Simulation summary

[HSE06] BaGe2Mg2Zn2 in R-3m, (11-20) facet, film thickness 8.9 Å (remark: doubtful: this k-mesh is coarse for a metal): electron work function = 3.4 eV
[rev-vdW-DF2] sodium ozonide in Imm2, (010) facet, film thickness 16.2 Å: density of states within about 0.2 eV of the Fermi energy = 0.350 states/eV per atom
[PBEsol] Mo2RhTi2 in I4/mmm, substitutional Hf on the Mo site (Hf_Mo), 1 out of 10: density of states within about 0.4 eV of the Fermi energy = 0.601 states/eV per atom
[MACE-MPA-0+D3(BJ) (machine-learned potential)] AlGa2Sb3 in Pmm2, substitutional Sn on the Ga site (Sn_Ga) (site 2 of 3), 1 out of 8: ΔE_sub = 0.4 eV
[HSE06] Mo3TaTi2 in P3m1, (11-20) facet, film thickness 6.8 Å (remark: doubtful: it includes the strain energy of another functional's geometry): surface formation energy = 2.6 J m-2
[PBEsol] CoPt9Sn2 in P4/mmm, substitutional Zn on the Sn site (Zn_Sn), 1 out of 4 (remark: not the ground state): length of lattice vector a = 3.927 Å, lattice constant c = 11.82 Å, mean dopant-site bond length (CN = 12) = 2.779 Å, ΔV/V (per-atom volumes) = -1.668 %
[BEEF-vdW] half-Heusler BiNiZr, substitutional Pt on the Ni site (Pt_Ni), 1 out of 8: density of states within about 0.4 eV of the Fermi energy = 0.758 states/eV per atom
[HISS] Al2AsSb in Cm, substitutional P on the Sb site (P_Sb) (site 2 of 3), 1 out of 8: density of states within about 0.4 eV of the Fermi energy = 0.209 states/eV per atom
[r²SCAN+rVV10] calcium monophosphide in P-62m, substitutional Sn on the P site (Sn_P) (site 1 of 2), 1 out of 18 (remark: doubtful): ΔE_sub = 2.3 eV
[SevenNet-0 (machine-learned potential)] IrV9 in C2/m, (010) facet, film thickness 6.3 Å: surface formation energy = 2.7 J m-2
[r2SCAN] UNi2P2 in I4/mmm: magnetic moment per atom = 0.5 Bohr magnetons per atom
[optB88-vdW] LaP2Rh2 in I4/mmm: density of states within about 0.2 eV of the Fermi energy = 0.429 states/eV per atom
[PBEsol] LaNi9Y2 in R-3m: heat of formation = -0.4 eV/atom
[MS0] HfRu2Ti3 in Amm2 (remark: doubtful: it includes the strain energy of another functional's geometry): heat of formation = -0.5 eV/atom
[r2SCAN] ScZn2Zr, (010)-oriented slab, ≈14-Å-thick layer, film plane {110} in the underlying cubic frame, outermost Sc exchanged for Li: density of states within about 0.2 eV of the Fermi energy = 0.722 states/eV per atom
[rVV10] Sr2MgIn3Al4 in P-4m2, Ga substituting for Al (site 1 of 3), 1 in 16: density of states within about 0.4 eV of the Fermi energy = 0.293 states/eV per atom
[r²SCAN+rVV10] Mo2Se8TiW in Imm2, neutral Mo on the Se site (Mo_Se) (site 1 of 4), 24-atom supercell, referenced to the pure elements (remark: doubtful: the cells may differ in a second way, such as a distortion that only some of them made, so their differences needn't come from the stated change): energy of formation = 3.8 eV
[PBEsol] Zr2ZnN in Cmcm, (001) surface, 8.8 Å film: density of states within about 0.2 eV of the Fermi energy = 0.652 states/eV per atom
[r2SCAN] La2NaO6Ru in P21/c, substitutional Mg on the Na site (Mg_Na), 1 out of 4 (remark: not the ground state): length of lattice vector a = 5.601 Å, b = 5.834 Å, lattice constant c = 9.750 Å, mean dopant-site bond length (CN = 6) = 2.122 Å, ΔV/V (per-atom volumes) = -2.209 %
[r2SCAN] Cu2GeSe3TeZn in Cm: cell volume per atom = 23 A^3/atom
[rigid-ion Morse (force field)] CaO6SrTi2 in I-42m: cell volume per atom = 12 A^3/atom
[PET-OMAD-S+D3(BJ) (machine-learned potential)] CdMg3SeTe3 in Amm2: cell volume per atom = 31 A^3/atom
[r2SCAN] Au2Ge2La in P4/nmm, neutral La vacancy (V_La), calculated in a cell of 40 atoms: average outward relaxation of the first-neighbor shell around the defect = -0.013 Å, maximum atomic displacement in the host lattice = 0.061 Å
[HSE06] Ga3In2N5 in I-4m2, substitutional As on the N site (As_N) (site 2 of 3), 1 out of 25 (remark: doubtful: it includes the strain energy of another functional's geometry): ΔE_sub = 1.8 eV
[r2SCAN] BaGe4Rh6 in P-6m2: density of states within about 0.4 eV of the Fermi energy = 0.399 states/eV per atom
[PET-OMat-S (machine-learned potential)] La6Rh2CoPt in R3, neutral Co-on-Rh antisite (next to 6 La and 1 Pt), 30-atom cell, from the pure elements: energy of formation = 1.4 eV
[DSH] IrLa6O12 in R-3: theoretical HOMO-LUMO gap = 3.077 eV, highest spin moment of any atom = 1.633 Bohr magnetons
[HSE06] Sr2OPo in P4/nmm, (001) surface, 9.5 Å film: VBM depth below vacuum = 4.7 eV
[HSE06] Pd5SnTe2, neutral Pd on the Sn site (Pd_Sn) in a sheet, 32-atom supercell, referenced to the pure elements (remark: doubtful: it includes the strain energy of another functional's geometry): energy of formation = 2.5 eV
[r2SCAN] PdSnY in P-62m, substitutional Zr on the Y site (Zr_Y), 16.7% Zr-doped: density of states within about 0.4 eV of the Fermi energy = 0.347 states/eV per atom
[HSE06] C8Ta5Ti3 in C222, substitutional Nb on the Ti site (Nb_Ti) (site 2 of 2), 1 out of 6: density of states within about 0.4 eV of the Fermi energy = 0.244 states/eV per atom
[BEEF-vdW] NdNi2B2C in I4/mmm (remark: doubtful: the cells may be in different spin or electronic states, so their differences needn't come from the stated change): density of states within about 0.4 eV of the Fermi energy = 0.802 states/eV per atom, spin polarization around the Fermi energy = 54.63 %